First-principles data

| Formula | Symmetry | Case | Method | Remark | Result |
|---|---|---|---|---|---|
| beta-gallium(III) oxide | - | S-vacancy pair (S_O–V_O), in its lowest form at each charge | HSE06 | its two charges lie on unlike sites or axes; not checked against measurements | transition level (2+/0) above E_v 3.01 eV; d(E_T − E_V)/dp, +2/0 level -27 meV/GPa; pressure derivative of the (+2/0) level depth below the conduction-band minimum 73 meV/GPa |
| Ta interstitial in a-Al2O3 | - | mean over cells' lowest sites | PBEsol on r2SCAN geometries | not checked against measurements; a learned potential made the glass | transition level (4+/3+) above E_v 1.64 eV; triple donor level (3+/2+) above E_v 2.23 eV |
| cubic ordered AlSb0.125As0.875 | F-43m | substitutional I impurity at the As site (I_As), an ordered alloy, on the 4b site with 4 Al neighbours at a mean 2.48 Å | HSE06 | a less sure level; may be too deep; a charge may not be stable | double donor level (2+/+) above E_v 1.32 eV; double donor level (2+/+) below E_c 0.34 eV; donor level (+/0) above E_v 1.46 eV; donor ionization energy (+/0) 0.20 eV |
| adsorbed titanium atom on freestanding single-layer WSe2 (2H phase) under a biaxial tensile strain of 4% | - | - | HSE06 | depends on the cell's size; the carrier is lower when delocalised; the same atoms are lower as another defect; such values missed their lab check | acceptor ionization energy (0/-) 1.86 eV; acceptor level (0/-) below E_c -0.37 eV; (0/-1) charge transition level relative to the vacuum level -3.73 eV |
| bixbyite indium(III) oxide | Ia-3 | substitutional As impurity at the O site (As_O), net spin 0 μB at charge +5 and 1 μB at charge +4, in a metastable form at charge +5 | HSE06 | it has rearranged away from the named sites; one charge is never the lowest (negative U); an unsure charge correction | transition level (5+/4+) above E_v 1.62 eV; transition level (5+/4+) below E_c 0.99 eV |
| wurtzite GaN | P63mc | B on Ga's site next to Ca on Ga's site, in its lowest form at each charge | DD-r2SCAN | not checked against measurements | acceptor ionization energy (0/-) 1.37 eV; d(E_T − E_V)/dp, 0/-1 level -17 meV/GPa; pressure derivative of the (0/-1) level depth below the conduction-band minimum 55 meV/GPa |
| β-silicon nitride | - | B-Ti pair (B_Si–Ti_Si), in its lowest form at each charge | DD-r2SCAN | not checked against measurements | acceptor ionization energy (0/-) 1.35 eV; d(E_T − E_V)/dp, 0/-1 level -1 meV/GPa; pressure derivative of the (0/-1) level depth below the conduction-band minimum 15 meV/GPa |
| hexagonal lanthana | P-3m1 | substitutional N impurity at the O site (N_O), net spin 0 μB at charge +1 and 1 μB at charge 0, in a metastable form at charge +1 | r2SCAN | one charge is never the lowest (negative U); a lower electronic state was found; less sure for a partly filled level; one charge would lose its carrier to a band; the host itself traps this carrier about as well; this method missed its lab check | donor level (+/0) above E_v -0.48 eV; donor ionization energy (+/0) 4.70 eV |
| HfZrO4 | Pc | W on Hf's site next to interstitial H, net spin 2 μB at charge -1 and 1 μB at charge -2, in a metastable form at charge -2 | DD-r2SCAN | - | double acceptor level (-/2-) above E_v 5.22 eV; double acceptor level (-/2-) below E_c 1.11 eV |
| quartz (silicon dioxide) | P3221 | Al-vacancy pair (Al_Si–V_O), net spin 0 μB at charge +1 and 1 μB at charge 0, in a metastable form at charge 0 | HSE06 | one charge is never the lowest (negative U) | donor level (+/0) above E_v 5.78 eV; donor ionization energy (+/0) 2.04 eV |
| cubic boron nitride | F-43m | substitutional Ir impurity at the B site (Ir_B) | G₀W₀@r2SCAN + r2SCAN relaxation energies | spin-orbit coupling matters here, and is left out; less sure for a partly filled d or f shell; an unsure finite-size correction; the host's gap may be too narrow; not converged with the cell's size; not checked against measurements | double donor level (2+/+) above E_v 1.96 eV |
| rutile titania | - | substitutional Au impurity at the Ti site (Au_Ti), net spin 1 μB at charge 0 and 0 μB at charge -1, in a metastable form at charge 0 and -1 | r2SCAN | one charge is never the lowest (negative U); depends on the cell's size; a lower state was found; this method missed its lab check | acceptor ionization energy (0/-) 1.10 eV; acceptor level (0/-) below E_c 1.12 eV |
| cubic boron arsenide | F-43m | Si-vacancy pair (Si_As–V_B), in its lowest form at each charge | HSE06 | not checked against measurements | double acceptor level (-/2-) above E_v 1.02 eV; d(E_T − E_V)/dp, -1/-2 level -7 meV/GPa; pressure derivative of the (-1/-2) level depth below the conduction-band minimum 0 meV/GPa |
| C | Fd-3m | Mn on C's site, net spin 1 μB at charge 0 and 0 μB at charge -1 | HSE06 | - | acceptor ionization energy (0/-) 3.08 eV; acceptor level (0/-) below E_c 2.22 eV |
| tetragonal ordered AlSb0.5As0.5 | P-4m2 | Si in an interstitial position (Si_i), an ordered alloy | DD-RSH-CAM | a lower state may be missing; spin-orbit coupling matters here, and is left out; this method missed its lab check | transition level (2+/0) above E_v 0.97 eV; transition level (2+/0) below E_c 0.45 eV |
| rhombohedral perovskite LAO | - | substitutional Ti impurity at the Al site (Ti_Al), net spin 0 μB at charge +1 and 1 μB at charge 0 | r2SCAN | this method missed its lab check | donor level (+/0) above E_v 3.53 eV; donor ionization energy (+/0) 0.86 eV |